formula; symmetry; theory; average bond length from In to its 5 closest atoms [Å]; average bond length from Al to its 5 closest atoms [Å]
Y2AlInO6; Cm; r2SCAN; 2.130; 1.900